amorphous Ga-Zn-O with Ga:Zn = 5:1, Ga atom (neighbours O at 1.89, 1.90, 1.92, 2.04 and 2.07 Å; nearest metal Ga at 2.93 Å; 4.33 Å from the defect) at an O vacancy (charge +1; the missing O was bonded to 3 Ga; nearest metals Ga at 1.8 Å, Ga at 2.0 Å, Ga at 2.3 Å, Ga at 3.2 Å and Ga at 3.7 Å) / LAK on r2SCAN geometries (remark: a learned potential made the glass; this form is never the stable one in HSE06) / net s spin on the atom (in its PAW sphere) 0.003 electrons / net p spin on the atom (in its PAW sphere) 0.003 electrons / net d spin on the atom (in its PAW sphere) 0.001 electrons
gas-phase dissociation SH(OEt)⁺ → SH⁺ + OEt / ωB97M-V//ωB97X-D3(BJ) (remark: not checked against measurements; a structure keeps a stray imaginary mode) / dissociation energy at 0 K 4.27 eV